We ran r²SCAN+rVV10 on the reaction Ta(NMe2)5 → C10H29N5Ta* + H* (by C-H scission; Ta(NMe2)5 = pentakis(dimethylamido)tantalum) at a full inhibitor layer of aniline (bound by aniline → C6H6N* + ½ H2; 1.9 per nm²), less one molecule per cell, on clean Ru(0001) (simulation cell cross-section 1.57 nm²) (remark: not checked against measurements) and found that its transition-state energy (relative to the separated reactants) is -0.89 eV, its activation barrier (from the adsorbed state) is 0.50 eV, its shift of the transition-state energy by the inhibitor (inhibited less uninhibited surface, each at its best site) is 1.25 eV and its reaction energy (from the separated reactants to the adsorbed products) is -1.92 eV.
When the elementary step IrHCl2* + H* → IrCl2* + H2* on Ir(111) is calculated with harmonic transition-state theory on RPBE//rev-vdW-DF2 (remark: only an estimate, as no saddle converged), the log10 of the forward rate constant in s⁻¹ (200 °C, per site at unit coverages) is 2.5, the log10 of the forward rate constant in s⁻¹ (300 °C, per site at unit coverages) is 4.9 and the log10 of the forward rate constant in s⁻¹ (400 °C, per site at unit coverages) is 6.5.
We ran r2SCAN on a Li<sub>Zn</sub>-V<sub>O</sub> pair in zinc oxide (charge +1, atom: O with 1 Li at 1.87 Å and 3 Zn at 1.93 to 1.95 Å, 1.9 Å from the defect) and found that its Bader charge of O (ground state) is -1.31 e and its change in the Bader charge of O (from the perfect crystal) is -0.04 e.
We ran r²SCAN+rVV10 on a slab model of the monoclinic ZrO<sub>2</sub> (111) surface (P21/c, free-standing, 5 cation layers) (after adsorption of 5 H<sub>2</sub>O per 49 Å² on each of the two surfaces) (remark: not checked against measurements) and found that its mean cation Bader charge in cation layer 1 (counted from the surface, mean of both faces) is 2.69 e, its mean cation Bader charge in cation layer 2 (counted from the surface, mean of both faces) is 2.67 e and its mean cation Bader charge in cation layer 3 (counted from the surface, mean of both faces) is 2.67 e.